{"compound": "gaseous As(iPr)Cl2", "system": "name: dichloro(isopropyl)arsine", "method": "G0W0@ωB97X-D3(BJ)//ωB97X-D3(BJ)", "binding energy of occupied level 1, counted from the highest, with levels of like energy grouped [eV]": 9.7, "binding energy of occupied level 2, counted from the highest, with levels of like energy grouped [eV]": 11.4, "binding energy of occupied level 3, counted from the highest, with levels of like energy grouped [eV]": 11.7, "binding energy of occupied level 4, counted from the highest, with levels of like energy grouped [eV]": 12.5, "binding energy of occupied level 5, counted from the highest, with levels of like energy grouped [eV]": 12.8, "binding energy of occupied level 6, counted from the highest, with levels of like energy grouped [eV]": 13.2}
{"compound": "gas-phase abstraction Co(EtCp)2 + OH → Co(cyclo[C(CHCH3)CHCHCHCH])(EtCp) + H2O", "method": "PBE0-D3(BJ)//ωB97X-D3(BJ)", "remark": "the same calculation in ωB97M-V missed its lab check on activation energies", "activation enthalpy at 298 K relative to the separated reactants on the triplet surface [kJ mol⁻¹]": -50.4}
{"compound": "bare Mo(110)", "system": "surface Mo atom (bonded to 10 Mo, and to N and Si of the adsorbate; 0.1 Å above the adsorbate-free surface's top heavy atom; one of 2 alike) beside intact adsorbed SiH2(NEt2)2, coverage 0.65 per nm²", "method": "PBEsol ΔSCF on r2SCAN+rVV10 geometries", "remark": "its lab check passed, but had no case like this; at best metastable, as a reacted form is lower", "Mo 3d5/2 binding energy (referenced to the Fermi level, calibrated to one measured line) [eV]": 227.83, "Mo 3d5/2 BE shift from the substrate signal [eV]": -0.07}
{"compound": "(0001) face of beta-Si3N4 carrying 6.0 OH and 6.0 NH groups per square nanometer", "system": "etch step (*N)2(*NH)Si(OH) + HF(g) + NH3(g) → (*N)2(*NH)SiF + H2O(g) + NH3(g) (HF replacing OH, with NH3 as the proton's relay), lateral cell size: 1.50 nm²", "method": "r2SCAN+rVV10", "remark": "one edge is a state of the slab's back; the surface is metastable, as it has a lower form", "pre-reaction highest occupied energy level of the slab with respect to vacuum [eV]": -6.62, "energy of the lowest unoccupied state of the initial slab, referenced to vacuum [eV]": -2.00, "vacuum-aligned highest occupied level of the product slab, free of gaseous products [eV]": -6.57, "position of the slab's lowest empty electronic level after the step and loss of any gaseous product (vacuum level set to zero) [eV]": -1.98}
{"compound": "rock salt AlN with Ti on 8.33% of the cation sites and C on 8.33% of the anion sites", "system": "stress-free, one quasi-random Al44Ti4C4N44 cell", "method": "r2SCAN+rVV10", "mean q_B(Al) [e]": 2.54, "mean q_B(Ti) [e]": 2.00, "mean q_B(N) [e]": -2.48, "mean q_B(C) [e]": -2.59}
{"compound": "wurtzite Al0.67Sc0.33N(0001) thin-film capacitor with its top and bottom Pt(111) electrodes shorted together", "system": "8 cation planes thick, ordered alloy with zigzag chains of the rarer cation, fcc Pt strained to fit the film, abrupt single-domain model, with Ti in place of the metal of the electrode's first plane at its top interface, at the bottom electrode", "method": "r2SCAN+rVV10", "remark": "this method missed its lab check; an electrode reconstructed; includes any change in the interface's bonding", "n-type Schottky barrier for P away from the electrode relative to P toward it [eV]": -0.57, "effective screening length λ_eff [Å]": -0.023}
{"compound": "VN", "space_group": "P-6m2", "system": "Os dissolved, rich limits from the elemental reference phases or the onset of spontaneous vacancy formation, neglecting secondary compound phases", "method": "optB86b-vdW on r2SCAN geometries", "remark": "the same calculation in r2SCAN missed its lab check", "activation energy for V-vacancy-mediated diffusion at equilibrium under V-rich conditions, referenced to the most stable site [eV]": 7.12, "activation energy for V-vacancy-mediated diffusion at equilibrium under N-rich conditions, referenced to the most stable site [eV]": 4.38}
{"compound": "rhombohedral LaAlO3", "space_group": "R-3c", "system": "Cr on Al's site, net spin 1 μB at charge +2 and 2 μB at charge +1", "method": "r2SCAN meta-GGA", "remark": "such barriers missed their lab check, and real ones can be far lower", "ΔE_b for hole capture, q = +1 (classical, from potential energy curves along the configuration coordinate) [eV]": 0.06, "E_b (Marcus), hole capture, q = +1 [eV]": 0.06}
{"compound": "substoichiometric polar Pca2_1 ZrO2 with uncompensated oxygen vacancies occupying 3.12% of the O sublattice", "system": "biaxially strained (0%) (111) film, Zr32O62 cell, single-domain reversal with O anions crossing the cation planes, through the Pbcm structure", "method": "r2SCAN meta-GGA", "remark": "not checked against measurements", "ferroelectric switching energy barrier [meV per formula unit]": 131.5, "relative energy of the reversed state (initial state = 0, dopants not redistributed) [meV per formula unit]": 2.0, "half the switched polarization along c [μC/cm²]": 65.9}
{"compound": "reaction Al(CH3)2Cl2(a) + Cu(a) → Al(CH3)Cl2(a) + Cu(CH3)(a) on Al/Cu-terminated (101) θ-CuAl2", "method": "RPBE//rev-vdW-DF2", "remark": "a lower path, on which other bonds change too, may exist", "E_TS − E_IS, with the reactants adsorbed separately as the initial state [eV]": 0.99}
{"compound": "PtAl2", "space_group": "Fm-3m", "system": "fluorite structure, uniaxial tension along [211], all other stress components relaxed", "method": "RPBE", "remark": "past the first instability in r2SCAN", "Cauchy stress at 7.5% tensile strain [GPa]": 6.62, "Cauchy stress at 7.8% tensile strain [GPa]": 6.68, "Cauchy stress at 8.8% tensile strain [GPa]": 6.43, "Cauchy stress at 10% tensile strain [GPa]": 4.09}
{"compound": "monoclinic HfO2(001) hydroxylated to 7.6 bridged OH groups/nm²", "system": "surface Hf atom (bonded to 6 O, and to N of the adsorbate; 1.1 Å below the adsorbate-free surface's top heavy atom) beside reacted Sn(NMe2)4 (turned into C8H25N4Sn (with H from the slab, on Hf and O)), areal coverage of 0.95 per square nanometer", "method": "r2SCAN on r2SCAN+rVV10 geometries", "remark": "other products may be lower", "Bader charge on Hf in the ground state [e]": 2.63, "net Bader charge of the core-ionized hafnium atom, core-hole charge included [e]": 2.75}
{"compound": "Si(001)-(2×1) slab with the remaining surface sites passivated by hydrogen", "system": "band of the twist of GeH2 bonded to Ge and Si (mixed with the wag of GeH2 bonded to Ge and Si; one mode per cell) at the reacting site after the step Ge2H6(g) → Ge2H5* + H* (at the two atoms of one dimer (bare Si and bare Si)), slab model with a cell area of 2.4 nm²", "method": "DFT (PBEsol)", "remark": "the product may have lower forms", "harm. freq. [cm-1]": 614}
{"compound": "borosilicate glass with an atomic ratio B:Si = 4:15 (modeled as Si30B8O72)", "system": "reaction Si-O + H2 → Si-H + H-O of one molecule with one Si-O bond, at one 1.62 Å bond picked for a low transition state, with the attacked Si bonded to 4 O, and the leaving O to 1 B and 1 Si at an angle of 136° to the bond, in the product", "method": "r2SCAN+rVV10", "remark": "the glass is a bond-switching model", "separation between the Si under attack and the departing O [Å]": 3.35, "distance between the attacked Si and the attacking H of the molecule [Å]": 1.46, "distance between the molecule's attacking and transferred hydrogen atoms [Å]": 1.94, "distance of the transferred hydrogen atom from the leaving oxygen atom [Å]": 0.97}
{"compound": "O vacancy with 2 added F atoms near the monoclinic HfO2(001)/amorphous SiO2 interface", "system": "at a depth of 5.9 Å in monoclinic HfO2 from interface 1", "method": "HISS", "remark": "one site in one model; its depth differs with its charge; not checked against measurements", "E_B (positive = exothermic binding) from 2 atomic F, same charge +2 on both sides of the reaction [eV]": 6.59, "E_B (positive = exothermic binding) from 2 atomic F, same charge +1 on both sides of the reaction [eV]": 9.06, "E_B (positive = exothermic binding) from 2 atomic F, same charge 0 on both sides of the reaction [eV]": 11.74, "E_B (positive = exothermic binding) from 2 atomic F, same charge -1 on both sides of the reaction [eV]": 11.54, "E_B (positive = exothermic binding) from 2 atomic F, same charge -2 on both sides of the reaction [eV]": 11.47, "binding energy (positive if bound) relative to 2 free F atoms (Fermi level at the VBM of monoclinic HfO2) [eV]": 6.59}
{"compound": "Be_Ta substitutional defect in amorphous TaB2", "system": "averaged over sites", "method": "r2SCAN meta-GGA", "remark": "a learned potential made the glass", "local moment on the Be atom [Bohr magnetons]": 0, "d_min(Be–X), X = any neighbouring atom [Å]": 2.00}
{"compound": "substrate-free film of 6 cation layers cut parallel to (0001) from a wurtzite-type AlN crystal (P63mc)", "system": "(2×2) cell, NH2⁻(ads) on the (+) face, H⁺(ads) on the (−) face, 1 of each per 33 Å²", "method": "LDA on r2SCAN+rVV10 geometries", "remark": "not checked against measurements; unsure, as the film's gap is nearly or fully closed in r2SCAN+rVV10; without spin, though a triplet is lower in r2SCAN+rVV10; it may have no barrier to the lower form; sensitive to the arrangement of H; only metastable", "E_vac(P+ face) − E_vac(P− face) [eV]": -2.88}
{"compound": "Ta4N5", "space_group": "I4/m", "system": "Sb on Ta's site", "method": "r2SCAN meta-GGA", "remark": "not checked against measurements", "solution energy of Sb relative to bulk Sb and bulk Ta [eV]": 6.74}
{"compound": "Ru2Al3", "space_group": "I4/mmm", "system": "neutral Ru vacancy", "method": "r2SCAN meta-GGA", "remark": "not checked against measurements", "E_form vs. elemental bulk Ru [eV]": 2.63}
{"compound": "Zr monomer at an A step (square microfacet) on Al(111)", "method": "transition-state theory on PBEsol with r2SCAN+rVV10's prefactor", "remark": "the same calculation in r2SCAN+rVV10 missed its lab check on barriers; the adatom is metastable, as it's lower once it enters or rearranges the surface; only a scale, as the barrier is under 3 kT", "terrace site-to-site jump frequency per path at 400 °C [s⁻¹]": 1.5e+11}
{"compound": "amorphous GaZnO_x (Ga/Zn = 1/5)", "system": "Zn atom (bonded to 4 O; 2.64 Å from the defect) at interstitial H (charge +1; as a hydroxyl; nearest metals Zn at 2.5 Å, Zn at 2.6 Å, Zn at 2.6 Å, Zn at 2.7 Å and Zn at 2.7 Å)", "method": "LAK on r2SCAN geometries", "remark": "such values missed their lab check; a learned potential made the glass; includes a lasting rearrangement of the glass", "electric quadrupole interaction constant C_Q(⁶⁷Zn) [MHz]": 17.2}
{"compound": "amorphous In-Ga-Zn-O (In:Ga:Zn = 1:4:1)", "system": "H atom (neighbours Zn at 1.68 Å (which has 4 O), Ga at 1.73 Å (3 O); nearest O at 2.42 and 2.50 Å) at an O vacancy holding one H (charge -1; as H on metal; the missing O was bonded to 2 Ga and 1 Zn; nearest metals Ga at 1.5 Å, Ga at 1.5 Å, Zn at 2.1 Å, Zn at 3.5 Å and Zn at 3.6 Å)", "method": "r2SCAN meta-GGA", "remark": "such values missed their lab check, which had only other elements; a learned potential made the glass; metals trap two of the electrons, and in HSE06 such forms are almost never as stable as charge +1", "²H QCC (C_Q) [MHz]": 0.058, "η_Q": 0.42}
{"compound": "gas-phase reaction MoH2Cp2 + Si(OCH3)(OSiH3)3 → MoH(OSi(OSiH3)3)Cp2 + CH4", "system": "second reactant: a molecular model of a methoxy group; surface modeled: silica", "method": "transition-state theory with Eckart tunneling on r2SCAN-D4//ωB97X-D3(BJ)", "remark": "not checked against measurements", "log10 k at 100 °C (high-pressure limit, k in cm³ molecule⁻¹ s⁻¹)": -51.4, "log10 k at 200 °C (high-pressure limit, k in cm³ molecule⁻¹ s⁻¹)": -44.2, "log10 k at 300 °C (high-pressure limit, k in cm³ molecule⁻¹ s⁻¹)": -39.4, "log10 k at 400 °C (high-pressure limit, k in cm³ molecule⁻¹ s⁻¹)": -36.0}
{"compound": "Mo(CH3NCH2)(N(CH3)2) adsorbed on Si-terminated Mo3Si(110) precovered with 14.8 Si per nm²", "system": "periodic surface cell of 1.35 square nanometres", "method": "optB88-vdW//rev-vdW-DF2", "remark": "the same calculation in rev-vdW-DF2 missed its lab check on clean surfaces; the surface itself rearranges; the layer has a lower arrangement that the search missed", "formation energy relative to Mo(s), CH4(g), NH3(g) and H2(g) [eV]": 2.87, "adsorption energy penalty vs. the clean surface (positive = weaker binding) [eV]": 0.40}